Simulation summary

Q: What does LDA give for rhombohedral CuBiSe2 in R-3m?
A: The volume per atom is 21 Å³ per atom.

Task: estimate the r2SCAN+rVV10 result for orthorhombic Mg4SSeTe2 in Amm2.
Answer: electron effective mass m* 0.25 mₑ